Calculated properties

With DFT (r2SCAN), we obtain for BaSrZr2O6 in P4/mmm ([001] axis strained uniaxially by +2.4%) an atomic volume of 15 Å³/atom.
With DFT (PBEsol), we obtain for Sr2TiMoO6 in I4/m a net magnetization of 0.0 μB/atom.
With optB88-vdW, we obtain for ordered Sc0.5Al0.5N in R-3m ([11-20] axis strained uniaxially by +2%) an atomic volume of 10 Å³/atom.
Calculations on Mg3S2Se in I4/mmm with PET-OMat-S (machine-learned potential) (remark: without LO-TO splitting) yield a highest phonon wavenumber at q = 0 (without LO–TO splitting) of 270 1/cm.
With WC, we obtain for a two-dimensional crystal of BiSb5Te9 a VBM depth below vacuum of 5.0 eV.
Calculations on Pb2CdFeO4 in Pmmm with MACE-MPA-0 (machine-learned potential) (remark: without LO-TO splitting) yield a highest phonon wavenumber at q = 0 (without LO–TO splitting) of 570 1/cm.
With HSE06@PBE, we obtain for GaNbO4 in Cmmm (+1.5% biaxial strain in the (001) plane) a calculated minimum direct band gap of 3.436 eV.
Calculations on Sr3TiRuO7 in I4mm (biaxially strained by -1.5% in the (110) plane) with DFT (PBEsol) (remark: doubtful) yield a net magnetization of 0.0 μB/atom.